First-principles data

monoclinic AgAuK2Rb2Sb2 (Pm, monoclinic) was studied in hybrid DFT (HSE06), where its mean distance from the Sb site to its 2 nearest neighbours equals 2.683 Å. Within DFT (r2SCAN), Ca3MgZn2N2Sb2 (Pm) is found to have a mean distance from the Sb site to its 2 nearest neighbours of 2.560 Å. monoclinic InS2Sb (C2/m, monoclinic) was studied in DFT (r2SCAN), where its mean distance from the Sb site to its 2 nearest neighbours equals 2.719 Å.